Calculated properties

According to r²SCAN+rVV10+SOC, W2Nb2SeS3Te4 (P3m1, No. 156) (remark: doubtful: it includes the strain energy of another functional's geometry) has a mixing enthalpy with respect to P3m1 WNbS2Te2 and P3m1 WNbSe2Te2 of 6.853 meV atom⁻¹.